bare (110) face of tungsten, dicarbonyl(methylcyclopentadienyl)(nitrosyl)molybdenum adsorbed, surface cell area 1.13 nm², p = 10 Pa; transition-state theory on r2SCAN+rVV10 (remark: the adsorbed molecule has a nearly broken bond); log10 θ_mol,eq (fractional, non-reactive) at 250 °C: 0.0